DFT results

r2SCAN predicts that In2NAs (R3m, no. 160) (-2% (0001) biaxial strain) has a lowest ω_opt(Γ) (< 0 if imaginary) of 53.20 1/cm.

PET-OMat-S (machine-learned potential) gives YLa3O6 (Cm, no. 8) a mean atomic volume of 15.9 Å³/atom.

SevenNet-0 (machine-learned potential) predicts that ordered Mg0.5Zn0.5Zr2O5 (Amm2, no. 38) has a bulk modulus K of 141 GPa.

PBE+D3(BJ) gives Sb4S2TeSeI4 (Pm, no. 6) ([010]–[100] shear strain: +2.4%) a nearest-neighbor distance averaged over all atoms of 2.785 Å, a shortest center-to-vertex distance in the S coordination polyhedron of 2.498 Å and a longest S–neighbour distance in the first coordination sphere of 2.730 Å.